Calculations on BeZnTe$_{2}$ (Pm) (Pm site ordering, fraction of unlike pairs = 50%) with DFT-HSE06 (remark: doubtful: it includes the strain energy of another functional's geometry) yield a ΔE relative to the Pna21 configuration of 13.57 meV per atom.
Calculations on BeSiN$_{2}$ (Pca2$_{1}$) with DFT-r2SCAN yield a ΔE relative to the Pna21 configuration of 110.8 meV per atom.
With DFT-HSE06, we obtain for CdHgS2 (Pmc21) a ΔE relative to the Pna21 configuration of -0.059 meV per atom.
Calculations on AgInTe$_{2}$ (Pmc2$_{1}$) with B1WC (remark: doubtful: it includes the strain energy of another functional's geometry) yield a ΔE relative to the Pna21 configuration of 3.818 meV per atom.